{"compound": "O vacancy in amorphous In–W–O with a cation ratio In:W of 14:1", "system": "mean across sites", "method": "DD-PBE0 + transition-state theory with r2SCAN prefactors", "remark": "a learned potential made the glass; not checked against measurements; leaves out hops that are too fast for the theory, which lowers the mean", "order of magnitude (log10) of the per-second rate of the vacancy's lowest-barrier move at 100 °C, charge state +2": 4.5, "order of magnitude (log10) of the per-second rate of the vacancy's lowest-barrier move at 250 °C, charge state +2": 6.9, "order of magnitude (log10) of the per-second rate of the vacancy's lowest-barrier move at 400 °C, charge state +2": 8.2}
{"compound": "O interstitial in amorphous In-Zn-O (In:Zn = 1:2)", "system": "mean across sites", "method": "HSE06 + transition-state theory with r2SCAN prefactors", "remark": "a learned potential made the glass; not checked against measurements; it may sooner change its charge at most sites; a lower hop is often missed", "log₁₀(k/s⁻¹) for lowest-barrier transfer of the O–O bond to a new O pair, q = 0, 100 °C": -6.2, "log₁₀(k/s⁻¹) for lowest-barrier transfer of the O–O bond to a new O pair, q = 0, 250 °C": -0.6, "log₁₀(k/s⁻¹) for lowest-barrier transfer of the O–O bond to a new O pair, q = 0, 400 °C": 2.6}
{"compound": "Cl interstitial in amorphous In-Ga-O (In:Ga = 1:5)", "system": "mean across sites", "method": "DD-PBE0 + transition-state theory with r2SCAN prefactors", "remark": "a learned potential made the glass; not checked against measurements; a lower hop is often missed; one hop doesn't show how mobile it is", "log₁₀ of the minimum-barrier Cl site-to-site hop rate (per s), charge -1, at 100 °C": -4.5, "log₁₀ of the minimum-barrier Cl site-to-site hop rate (per s), charge -1, at 250 °C": 0.5, "log₁₀ of the minimum-barrier Cl site-to-site hop rate (per s), charge -1, at 400 °C": 3.3}
{"compound": "an O vacancy holding one H in amorphous In-Sn-Zn oxide (In:Sn:Zn = 3:1:2)", "system": "mean over sites", "method": "HISS + transition-state theory with r2SCAN prefactors", "remark": "a learned potential made the glass; not checked against measurements; in r2SCAN it would probably ionise first at some sites", "lg(k/s⁻¹) at 100 °C of the lowest-barrier reaction turning metal-bound H into hydroxyl, q = +1": -4.6, "lg(k/s⁻¹) at 250 °C of the lowest-barrier reaction turning metal-bound H into hydroxyl, q = +1": 0.5}